| Formula | Case | Theory | Remark | Result |
|---|---|---|---|---|
| gaseous Zr(OMe)3(SMe)⁻ | doublet, anion of: (methanethiolato)trimethoxozirconium | ωB97X-D3(BJ) | the ion is at best metastable | center-to-ligand Zr-O separation 2.001 Å; d(Zr–S) 2.574 Å; narrowest O–Zr–O angle 95 deg; ∠(O–Zr–O)_max 158 deg; min ∠O-Zr-S 84 deg; largest O–Zr–S bond angle 143 deg |
| gas-phase reaction Zr(N(CH3)2)4 + HOSiH2OSiH2OH → Zr(OSiH2OSiH2OH)(N(CH3)2)3 + HN(CH3)2 | second reactant: a molecular model of a pair of neighbouring silanols; surface modeled: silica | ωB97X-D3(BJ) | a species has a lower, rearranged form | newly formed Zr–O bond distance in product 1 1.99 Å; Mayer bond order of the new Zr-O bond in the first product 0.79; Hirshfeld charge q(Zr) in the first product 0.72 e |
| transition state in the aqueous cleavage of the Zr-O bond of Zr(OH)3-OSi(OH)3 (a cluster model of a silicate of Zr) by acid hydrolysis with H3O⁺ | 3 further explicit waters, etchant at 1 mol/L, hydrolysis; at this point: Zr-O breaks | B3LYP-D4/C-PCM | - | Zr–O distance to the leaving group 3.273 Å; unsigned wavenumber of the imaginary mode 76 cm⁻¹ |
| gaseous ZrOBr⁻ | singlet, anion of: bromooxozirconium | ωB97X-D3(BJ) | - | d(Zr–O) 1.750 Å; d(Zr–Br) 2.595 Å; angle subtended at Zr by Br and O 114 deg |